Calculated properties

monoclinic K2CaTiSe4 (P2/m, #10) was studied in PBEsol, where its formation energy from the elements equals -1.4 eV per atom.
Within HSE06, tetragonal potassium hexaiodotellurate (I4/m, #87) is found to have a formation energy from the elements of -0.9 eV per atom.